Calculated properties

formula  symmetry  case  functional  remark  average electron effective mass [m_0]
LaYGa2O6  R32  -  PBEsol  -  0.51
Li<sub>2</sub>SrAsH  Cmcm, no. 63  -  r2SCAN  -  0.79
Ti4Fe3RuAl8  P-43m  -  PBEsol  -  3.30
C3NH5Br  P-1  -  HSE06+D3  -  2.53
RbAlS2  C2/c  -  r2SCAN  -  0.34
InGa<sub>2</sub>Al<sub>2</sub>P<sub>5</sub>  Cm, no. 8  -  HISS  doubtful  0.34
TaO<sub>2</sub>I  Cmcm, no. 63  nanosheet, 2-layer  HSE12s  -  0.32
GaAl3AsPSb2  Cm  -  r2SCAN  doubtful  0.16